Relaxed structures from a DFT study of O on C's site at the C core of the Frank partial of vacancy type in SiC (P63mc)

They can include metastable forms and reference structures, such as a clean host or a free molecule. Learned potentials proposed many of the starting structures, and made any amorphous part.

The defect in the dipole's cell (C359OSi360, charge +2), relaxed in r2SCAN:
720
Lattice="15.9459 -19.0004 0.0069 16.0182 19.0004 0.1043 0 0 12.3107" pbc="T T T"
Si 19.473 -8.437 0.048
C 14.202 -6.494 0.047
C 10.75 -3.739 0.044
C 21.253 -8.997 0.052
C 19.483 -6.548 0.07
Si 15.989 -5.936 0.065
Si 21.236 -5.87 0.074
C 16.039 -4.063 0.1
C 21.256 -4.002 0.093
Si 12.591 -3.359 0.086
Si 17.803 -3.442 0.107
C 17.883 -1.567 0.147
Si 21.356 -0.916 0.149
C 8.987 2.851 0.136
Si 21.247 3.994 0.146
C 10.686 5.602 0.12
Si 7.113 5.748 0.069
C 16.009 5.93 0.124
C 21.275 5.854 0.106
Si 12.456 6.374 0.121
Si 17.77 6.574 0.115
C 7.126 7.655 0.066
C 12.467 8.253 0.098
C 17.767 8.466 0.091
Si 10.659 8.681 0.088
Si 15.99 9.08 0.091
C 10.662 10.566 0.066
C 12.751 -1.53 0.157
Si 11.077 -0.898 0.172
Si 16.146 -0.938 0.154
C 16.129 0.927 0.19
Si 14.394 1.549 0.204
Si 19.54 1.553 0.219
C 14.294 3.406 0.163
C 19.493 3.422 0.155
Si 10.724 3.746 0.162
Si 16.033 4.058 0.152
C 11.011 0.862 0.339
C 21.281 0.913 0.301
Si 9.173 1.006 0.427
Si 6.302 0.276 1.221
C 4.46 -0.346 1.339
C 25.266 0.456 1.344
C 8.083 -3.232 1.419
C 2.629 -2.896 1.444
Si 4.455 -2.293 1.417
Si 0.783 0.328 1.424
C 16.778 -16.751 1.469
C 18.614 -14.197 1.521
C 13.231 -14.039 1.5
Si 15.03 -13.489 1.513
Si 20.401 -13.513 1.55
C 15.041 -11.571 1.542
C 9.73 -11.098 1.517
Si 13.286 -10.827 1.535
C 7.949 -8.382 1.501
Si 11.519 -8.157 1.538
C 6.19 -5.642 1.477
Si 7.997 -5.207 1.468
Si 24.216 -1.095 1.538
C 30.89 -0.304 1.536
Si 27.194 0.532 1.478
C 6.32 2.314 1.481
Si 2.657 2.882 1.47
C 20.4 -11.586 1.576
Si 18.606 -10.997 1.562
C 18.599 -9.097 1.581
C 13.268 -8.935 1.554
C 23.924 -8.747 1.602
Si 16.831 -8.461 1.576
Si 22.117 -8.308 1.596
C 16.848 -6.57 1.602
C 22.118 -6.439 1.61
C 11.529 -6.272 1.557
Si 18.613 -5.941 1.612
Si 13.351 -5.844 1.59
Si 23.863 -5.716 1.6
C 18.651 -4.066 1.64
C 13.413 -3.99 1.635
C 23.846 -3.892 1.597
Si 15.199 -3.425 1.647
Si 20.399 -3.409 1.64
Si 9.92 -3.129 1.587
Si 25.494 -2.984 1.592
C 29.108 -2.929 1.566
C 27.364 2.519 1.563
Si 29.188 3.027 1.575
Si 8.033 3.316 1.647
Si 23.875 3.801 1.578
C 8.026 5.223 1.623
C 23.932 5.647 1.589
Si 25.753 6.003 1.601
Si 9.774 6.102 1.65
Si 20.414 6.513 1.643
C 9.796 7.984 1.63
Si 7.979 8.374 1.607
C 15.122 8.424 1.635
C 20.417 8.396 1.621
Si 23.995 8.725 1.608
Si 13.329 8.944 1.632
Si 18.654 9.082 1.625
C 13.318 10.846 1.608
C 18.643 10.981 1.607
Si 11.509 11.299 1.603
Si 22.212 11.429 1.602
Si 16.858 11.637 1.604
C 11.494 13.223 1.589
C 16.843 13.559 1.583
Si 13.22 14.094 1.581
Si 18.641 14.18 1.576
Si 14.973 16.758 1.554
C 15.293 -1.559 1.695
O 10.402 -1.467 1.71
C 20.496 -1.547 1.682
Si 13.577 -0.919 1.715
Si 18.736 -0.938 1.691
C 18.701 0.926 1.748
Si 16.962 1.563 1.729
C 11.676 3.316 1.708
C 16.896 3.438 1.694
C 22.091 3.36 1.689
Si 13.411 3.991 1.696
Si 18.642 4.059 1.69
C 13.37 5.84 1.664
C 18.64 5.933 1.658
Si 15.125 6.538 1.658
C 13.568 0.921 1.752
Si 11.832 1.508 1.804
Si 22.165 1.517 1.878
C 8.409 0.298 2.112
C 7.182 -0.476 2.652
Si 24.486 1.273 2.829
Si 7.194 -2.475 2.912
Si 3.547 0.313 2.92
C 14.038 -16.691 3.005
Si 15.871 -16.096 3.014
C 15.911 -14.172 3.047
Si 12.381 -13.3 3.044
Si 8.849 -7.851 3.04
C 8.843 -5.945 3.023
Si 5.32 -4.932 3.01
C 5.36 -2.983 2.966
C 1.708 -0.322 2.955
C 28.062 -0.268 3.039
C 3.576 2.242 3.003
Si 5.388 2.922 3.031
Si 17.71 -13.555 3.064
C 17.716 -11.636 3.094
C 12.382 -11.386 3.07
Si 15.942 -10.972 3.087
Si 21.262 -10.884 3.123
Si 10.637 -10.572 3.06
C 15.937 -9.076 3.108
C 21.252 -8.996 3.13
C 10.602 -8.678 3.071
Si 14.182 -8.373 3.1
Si 19.473 -8.437 3.126
Si 24.796 -8.045 3.142
C 14.202 -6.493 3.127
C 19.483 -6.548 3.148
C 24.798 -6.17 3.138
Si 15.989 -5.936 3.145
Si 10.674 -5.597 3.104
Si 26.515 -5.271 3.135
Si 22.99 -3.322 3.136
C 26.487 -3.322 3.128
Si 28.163 -2.323 3.1
C 23.158 -1.426 3.109
Si 29.963 0.359 3.073
C 24.696 3.091 3.096
Si 26.545 3.324 3.112
C 5.378 4.879 3.084
C 26.598 5.245 3.135
Si 7.112 5.752 3.149
Si 23.073 6.332 3.139
C 7.125 7.657 3.145
C 23.077 8.207 3.145
C 10.662 10.567 3.144
C 21.308 10.857 3.14
C 15.973 10.984 3.147
Si 14.175 11.556 3.143
Si 19.541 11.593 3.14
C 14.146 13.498 3.123
C 19.536 13.516 3.118
Si 15.93 14.191 3.118
C 15.902 16.12 3.096
Si 17.726 16.754 3.084
Si 21.236 -5.87 3.152
C 16.039 -4.064 3.181
C 21.256 -4.002 3.171
C 10.73 -3.724 3.157
Si 12.576 -3.353 3.183
Si 17.802 -3.442 3.186
C 17.881 -1.567 3.226
Si 16.144 -0.937 3.237
Si 21.356 -0.916 3.227
C 9.009 2.927 3.228
C 14.294 3.406 3.239
C 19.493 3.422 3.233
Si 10.737 3.771 3.236
Si 21.247 3.994 3.224
Si 16.033 4.058 3.23
C 10.694 5.619 3.197
C 16.009 5.93 3.201
C 21.275 5.854 3.184
Si 12.46 6.381 3.199
Si 17.77 6.574 3.193
C 12.469 8.258 3.176
C 17.767 8.466 3.168
Si 10.659 8.682 3.167
Si 21.322 8.963 3.154
Si 15.99 9.081 3.169
C 12.704 -1.521 3.258
Si 11.012 -0.893 3.324
C 11.002 0.876 3.323
C 16.129 0.927 3.268
Si 14.394 1.549 3.28
Si 19.54 1.553 3.297
C 21.281 0.913 3.379
Si 9.189 1.095 3.521
Si 6.298 0.247 4.32
C 4.465 -0.352 4.435
C 25.266 0.457 4.421
C 16.778 -16.751 4.548
Si 7.968 -5.225 4.543
C 7.997 -3.313 4.488
C 2.628 -2.899 4.52
Si 4.453 -2.298 4.498
Si 0.783 0.327 4.504
C 18.614 -14.198 4.6
C 13.231 -14.039 4.578
Si 15.03 -13.489 4.591
Si 20.401 -13.514 4.629
C 15.041 -11.571 4.62
C 9.729 -11.099 4.595
Si 18.606 -10.997 4.64
Si 13.286 -10.827 4.613
C 13.268 -8.934 4.632
C 7.946 -8.383 4.578
Si 11.518 -8.156 4.618
C 11.528 -6.272 4.639
C 6.166 -5.669 4.555
C 29.108 -2.929 4.644
Si 24.216 -1.095 4.616
C 30.89 -0.304 4.615
Si 27.193 0.532 4.556
C 6.342 2.294 4.559
C 27.364 2.519 4.64
Si 2.657 2.882 4.55
Si 14.973 16.758 4.632
C 20.4 -11.586 4.654
C 18.599 -9.097 4.658
C 23.924 -8.748 4.68
Si 16.832 -8.461 4.654
Si 22.117 -8.308 4.674
C 16.848 -6.571 4.68
C 22.119 -6.439 4.687
Si 18.613 -5.941 4.69
Si 13.349 -5.842 4.67
Si 23.864 -5.716 4.678
C 18.651 -4.066 4.718
C 13.41 -3.991 4.716
C 23.846 -3.892 4.675
Si 15.195 -3.425 4.726
Si 20.399 -3.409 4.718
Si 9.812 -3.032 4.692
Si 25.495 -2.984 4.67
Si 29.188 3.027 4.653
Si 8.031 3.332 4.728
Si 23.875 3.801 4.655
C 8.021 5.233 4.707
C 23.932 5.646 4.666
C 13.368 5.836 4.741
C 18.64 5.933 4.735
Si 25.753 6.003 4.678
Si 9.775 6.101 4.729
Si 15.124 6.536 4.736
Si 20.414 6.513 4.72
C 9.796 7.984 4.71
Si 7.979 8.373 4.687
C 15.121 8.423 4.713
C 20.418 8.396 4.697
Si 23.994 8.725 4.686
Si 13.329 8.944 4.71
Si 18.655 9.081 4.702
C 13.318 10.846 4.687
C 18.643 10.981 4.683
Si 11.51 11.299 4.681
Si 22.202 11.419 4.68
Si 16.858 11.636 4.681
C 11.494 13.223 4.667
C 16.842 13.558 4.66
Si 13.22 14.093 4.658
Si 18.64 14.177 4.653
C 15.285 -1.559 4.771
C 20.495 -1.547 4.76
C 9.933 -1.189 4.832
Si 13.563 -0.922 4.801
Si 18.735 -0.938 4.769
C 13.557 0.918 4.821
C 18.699 0.926 4.826
Si 16.96 1.564 4.807
C 11.674 3.301 4.775
C 16.895 3.438 4.772
C 22.091 3.36 4.767
Si 13.409 3.984 4.772
Si 18.641 4.059 4.767
Si 11.814 1.486 4.867
Si 22.165 1.517 4.956
C 8.76 -0.071 5.117
C 7.27 -0.551 5.683
Si 24.486 1.272 5.907
C 5.344 -2.999 6.047
Si 7.173 -2.505 5.982
C 1.71 -0.322 6.035
Si 3.549 0.31 6.003
C 14.038 -16.691 6.082
Si 15.871 -16.096 6.092
C 15.911 -14.172 6.125
Si 17.71 -13.555 6.141
Si 12.381 -13.3 6.121
C 12.381 -11.387 6.147
Si 10.636 -10.572 6.137
C 10.6 -8.679 6.148
Si 8.848 -7.851 6.118
C 8.835 -5.949 6.097
Si 5.311 -4.945 6.087
C 28.062 -0.268 6.117
C 3.581 2.241 6.08
Si 5.397 2.915 6.109
C 17.716 -11.637 6.172
Si 15.942 -10.972 6.164
Si 21.262 -10.884 6.202
C 15.937 -9.076 6.185
C 21.253 -8.996 6.208
Si 14.182 -8.373 6.178
Si 19.473 -8.437 6.204
Si 24.796 -8.045 6.22
C 14.202 -6.494 6.204
C 19.484 -6.548 6.226
C 24.798 -6.171 6.216
Si 15.988 -5.936 6.222
Si 21.237 -5.87 6.229
Si 10.664 -5.58 6.174
Si 26.515 -5.272 6.213
C 21.257 -4.002 6.248
C 10.713 -3.711 6.221
Si 22.991 -3.322 6.213
C 26.487 -3.322 6.206
Si 28.164 -2.323 6.177
C 23.158 -1.426 6.186
Si 29.963 0.359 6.151
C 24.696 3.091 6.173
Si 26.545 3.323 6.189
C 5.379 4.875 6.162
C 26.598 5.245 6.213
Si 7.11 5.753 6.232
Si 23.073 6.331 6.217
C 7.125 7.657 6.226
C 23.076 8.206 6.223
C 17.767 8.466 6.246
Si 10.659 8.68 6.245
Si 21.321 8.959 6.233
Si 15.991 9.08 6.247
C 10.663 10.565 6.222
C 21.304 10.85 6.221
C 15.974 10.983 6.225
Si 14.175 11.556 6.221
Si 19.538 11.589 6.219
C 14.147 13.498 6.2
C 19.529 13.51 6.197
Si 15.93 14.19 6.195
C 15.902 16.119 6.173
Si 17.726 16.754 6.163
C 16.038 -4.064 6.258
Si 17.801 -3.441 6.263
Si 12.556 -3.345 6.256
C 17.878 -1.567 6.302
C 12.691 -1.518 6.332
Si 16.138 -0.937 6.313
Si 21.356 -0.915 6.304
C 16.122 0.927 6.342
C 8.985 2.857 6.284
C 14.29 3.405 6.317
C 19.492 3.422 6.311
Si 10.73 3.736 6.31
Si 21.247 3.994 6.301
Si 16.03 4.057 6.307
C 10.689 5.596 6.272
C 16.008 5.929 6.279
C 21.275 5.853 6.261
Si 12.457 6.372 6.276
Si 17.769 6.574 6.271
C 12.467 8.252 6.253
Si 10.979 -0.881 6.375
C 11.037 0.905 6.438
Si 14.383 1.548 6.357
Si 19.54 1.554 6.374
C 21.281 0.913 6.457
Si 9.215 1.014 6.559
Si 6.345 0.238 7.384
C 4.487 -0.353 7.503
C 25.266 0.457 7.499
C 16.779 -16.751 7.625
C 6.165 -5.672 7.632
Si 7.969 -5.226 7.618
C 7.998 -3.317 7.563
C 2.627 -2.899 7.6
Si 4.453 -2.302 7.575
Si 0.784 0.327 7.582
Si 27.193 0.532 7.634
C 6.344 2.286 7.639
Si 2.659 2.881 7.627
C 18.614 -14.198 7.677
C 13.23 -14.039 7.655
Si 15.029 -13.488 7.668
Si 20.401 -13.516 7.706
C 15.04 -11.571 7.697
C 20.4 -11.588 7.731
C 9.729 -11.1 7.672
Si 18.606 -10.997 7.718
Si 13.285 -10.827 7.69
C 18.6 -9.098 7.736
C 13.266 -8.934 7.708
Si 16.832 -8.461 7.731
C 7.945 -8.385 7.656
Si 11.516 -8.153 7.692
C 11.524 -6.268 7.71
Si 13.346 -5.84 7.743
Si 25.495 -2.984 7.747
C 29.108 -2.929 7.721
Si 24.216 -1.095 7.693
C 30.89 -0.304 7.693
C 27.364 2.519 7.718
Si 29.187 3.027 7.73
Si 23.875 3.801 7.733
C 23.931 5.646 7.744
C 11.494 13.222 7.745
C 16.841 13.558 7.738
Si 13.22 14.093 7.736
Si 18.638 14.176 7.732
Si 14.974 16.758 7.71
C 23.926 -8.749 7.758
Si 22.118 -8.309 7.752
C 16.85 -6.572 7.756
C 22.119 -6.439 7.765
Si 18.614 -5.941 7.767
Si 23.864 -5.717 7.756
C 18.653 -4.067 7.794
C 13.405 -3.989 7.787
C 23.846 -3.892 7.753
Si 15.191 -3.424 7.8
Si 20.4 -3.409 7.795
Si 9.815 -3.021 7.764
C 15.281 -1.558 7.847
C 20.496 -1.547 7.836
Si 18.736 -0.938 7.844
Si 8.032 3.304 7.796
C 16.893 3.438 7.85
C 22.091 3.36 7.845
Si 18.64 4.058 7.845
C 8.028 5.214 7.779
C 13.369 5.837 7.819
C 18.639 5.933 7.813
Si 25.753 6.002 7.756
Si 9.776 6.09 7.805
Si 15.123 6.536 7.814
Si 20.413 6.512 7.798
C 9.798 7.976 7.786
Si 7.981 8.371 7.765
C 15.122 8.423 7.79
C 20.417 8.394 7.777
Si 23.994 8.724 7.763
Si 13.328 8.941 7.788
Si 18.654 9.08 7.781
C 13.318 10.844 7.764
C 18.642 10.979 7.762
Si 11.51 11.298 7.758
Si 22.201 11.417 7.758
Si 16.858 11.635 7.76
Si 13.554 -0.922 7.871
C 13.564 0.919 7.908
C 18.697 0.926 7.902
Si 16.956 1.564 7.882
C 11.674 3.308 7.864
Si 13.406 3.986 7.852
C 9.947 -1.187 7.955
Si 11.824 1.494 7.96
Si 22.164 1.517 8.033
C 8.763 -0.076 8.203
C 7.28 -0.558 8.766
Si 24.486 1.272 8.984
C 5.346 -3 9.125
Si 7.177 -2.508 9.055
C 1.715 -0.322 9.11
Si 3.559 0.31 9.074
C 14.038 -16.691 9.159
Si 15.87 -16.095 9.169
C 15.91 -14.172 9.202
Si 17.709 -13.554 9.218
Si 12.381 -13.3 9.199
C 17.716 -11.636 9.249
C 12.381 -11.387 9.225
Si 15.942 -10.972 9.242
Si 10.636 -10.573 9.214
C 10.6 -8.681 9.224
Si 8.848 -7.851 9.195
C 8.836 -5.949 9.174
Si 10.666 -5.581 9.246
Si 5.312 -4.945 9.163
C 28.061 -0.268 9.195
Si 29.962 0.359 9.228
C 3.582 2.24 9.157
Si 5.397 2.912 9.186
C 5.38 4.873 9.238
Si 17.728 16.754 9.241
Si 21.263 -10.886 9.278
C 15.938 -9.077 9.262
C 21.254 -8.998 9.285
Si 14.182 -8.374 9.253
Si 19.474 -8.438 9.281
Si 24.797 -8.045 9.297
C 14.204 -6.495 9.277
C 19.484 -6.549 9.303
C 24.799 -6.171 9.294
Si 15.989 -5.936 9.297
Si 21.237 -5.87 9.307
Si 26.515 -5.272 9.29
C 16.041 -4.065 9.33
C 21.256 -4.002 9.326
C 10.717 -3.713 9.297
Si 17.803 -3.441 9.338
Si 12.56 -3.347 9.329
Si 22.99 -3.322 9.291
C 26.487 -3.322 9.283
Si 28.164 -2.323 9.255
C 23.158 -1.426 9.264
C 24.695 3.091 9.251
Si 26.545 3.323 9.267
C 26.598 5.245 9.291
Si 7.115 5.743 9.305
C 21.275 5.853 9.34
Si 23.073 6.331 9.295
Si 17.769 6.573 9.349
C 7.126 7.651 9.301
C 23.077 8.206 9.302
C 12.467 8.251 9.331
C 17.767 8.465 9.325
Si 10.659 8.678 9.322
Si 21.321 8.959 9.312
Si 15.99 9.08 9.325
C 10.663 10.564 9.299
C 21.305 10.85 9.3
C 15.974 10.983 9.303
Si 14.175 11.555 9.299
Si 19.538 11.589 9.297
C 14.147 13.497 9.279
C 19.53 13.51 9.276
Si 15.93 14.191 9.274
C 15.903 16.12 9.252
C 17.883 -1.567 9.377
C 12.699 -1.52 9.413
Si 16.146 -0.937 9.383
Si 21.356 -0.916 9.381
C 16.125 0.928 9.423
Si 14.386 1.549 9.437
C 8.985 2.854 9.363
C 14.29 3.406 9.396
C 19.492 3.422 9.388
Si 10.728 3.735 9.393
Si 21.247 3.994 9.379
Si 16.03 4.057 9.386
C 10.689 5.594 9.354
C 16.008 5.929 9.357
Si 12.456 6.371 9.354
Si 10.986 -0.886 9.466
C 11.038 0.899 9.534
C 21.28 0.913 9.534
Si 19.539 1.553 9.451
Si 9.217 1.015 9.637
Si 6.34 0.238 10.459
C 8.004 -3.316 10.642
C 4.486 -0.352 10.58
C 25.266 0.456 10.577
C 16.777 -16.75 10.701
C 13.23 -14.039 10.733
Si 15.03 -13.489 10.745
C 7.947 -8.382 10.735
C 6.168 -5.669 10.71
Si 7.971 -5.225 10.693
C 2.631 -2.898 10.679
Si 4.459 -2.3 10.653
Si 0.783 0.328 10.656
Si 27.193 0.532 10.711
C 6.342 2.289 10.719
Si 2.657 2.883 10.702
C 18.614 -14.197 10.753
Si 20.401 -13.513 10.781
C 15.041 -11.572 10.775
C 20.399 -11.586 10.807
C 9.73 -11.099 10.75
Si 18.606 -10.997 10.795
Si 13.286 -10.828 10.768
C 18.599 -9.097 10.813
C 13.269 -8.935 10.785
C 23.925 -8.749 10.835
Si 16.832 -8.461 10.808
Si 22.118 -8.309 10.829
Si 11.519 -8.159 10.767
C 16.848 -6.57 10.834
C 22.119 -6.439 10.843
C 11.532 -6.277 10.779
Si 18.613 -5.941 10.845
Si 13.352 -5.846 10.816
Si 23.864 -5.717 10.833
C 23.846 -3.892 10.83
Si 9.821 -3.033 10.836
Si 25.494 -2.984 10.825
C 29.108 -2.929 10.799
Si 24.215 -1.095 10.771
C 30.89 -0.304 10.768
C 27.364 2.519 10.796
Si 29.187 3.027 10.808
Si 23.875 3.801 10.811
C 23.932 5.646 10.822
Si 25.753 6.003 10.834
Si 7.98 8.371 10.841
Si 23.995 8.725 10.842
C 13.318 10.845 10.841
C 18.643 10.98 10.841
Si 11.51 11.298 10.836
Si 22.203 11.42 10.835
Si 16.859 11.636 10.838
C 11.494 13.223 10.822
C 16.843 13.559 10.817
Si 13.22 14.093 10.814
Si 18.641 14.177 10.81
Si 14.973 16.758 10.787
C 18.651 -4.066 10.872
C 13.418 -3.996 10.856
Si 15.201 -3.425 10.873
Si 20.399 -3.409 10.873
C 15.303 -1.56 10.918
C 20.495 -1.547 10.914
Si 13.587 -0.922 10.931
Si 18.736 -0.939 10.922
Si 8.033 3.303 10.876
C 16.895 3.438 10.927
C 22.091 3.36 10.922
Si 13.406 3.983 10.933
Si 18.641 4.058 10.922
C 8.028 5.213 10.858
C 13.367 5.834 10.898
C 18.64 5.933 10.891
Si 9.774 6.094 10.882
Si 15.123 6.535 10.892
Si 20.414 6.513 10.877
C 9.797 7.978 10.863
C 15.121 8.422 10.868
C 20.418 8.396 10.856
Si 13.328 8.942 10.865
Si 18.655 9.081 10.859
C 13.564 0.919 10.991
C 18.7 0.926 10.981
Si 16.961 1.563 10.96
C 11.671 3.3 10.953
C 9.947 -1.2 11.077
Si 11.816 1.486 11.052
Si 22.165 1.517 11.11
C 8.76 -0.084 11.296
C 7.272 -0.558 11.841
Si 7.191 -2.487 12.13
Si 3.546 0.314 12.146
Si 24.486 1.272 12.062
C 14.038 -16.691 12.237
Si 15.871 -16.096 12.246
Si 5.319 -4.936 12.239
C 5.359 -2.993 12.207
C 1.707 -0.321 12.184
C 3.576 2.244 12.231
C 15.911 -14.172 12.28
Si 17.71 -13.554 12.296
Si 12.381 -13.3 12.276
C 17.716 -11.636 12.326
C 12.382 -11.386 12.303
Si 15.942 -10.972 12.319
Si 10.637 -10.572 12.292
C 15.937 -9.076 12.34
C 10.603 -8.677 12.302
Si 14.182 -8.373 12.332
Si 8.85 -7.849 12.273
C 8.845 -5.941 12.252
Si 10.682 -5.604 12.315
Si 28.163 -2.322 12.333
C 23.158 -1.426 12.341
C 28.062 -0.268 12.272
Si 29.963 0.359 12.305
Si 5.388 2.926 12.26
C 24.696 3.091 12.329
Si 26.545 3.324 12.345
C 5.377 4.881 12.312
C 15.902 16.12 12.329
Si 17.726 16.755 12.317
Si 21.262 -10.885 12.355
Si 24.796 -8.045 12.374
C 24.798 -6.17 12.371
Si 26.515 -5.271 12.368
Si 22.99 -3.322 12.369
C 26.487 -3.322 12.361
C 26.598 5.245 12.368
Si 23.073 6.332 12.372
C 23.077 8.207 12.379
Si 21.322 8.963 12.391
C 21.308 10.858 12.38
C 15.974 10.984 12.38
Si 14.175 11.556 12.376
Si 19.54 11.593 12.375
C 14.147 13.498 12.356
C 19.536 13.514 12.355
Si 15.93 14.191 12.351
